Q: What does MACE-MPA-0 (machine-learned potential) give for rhombohedral Y3AlTe6 (R-3)?
A: The cell volume per atom is 33.3 Å³ per atom.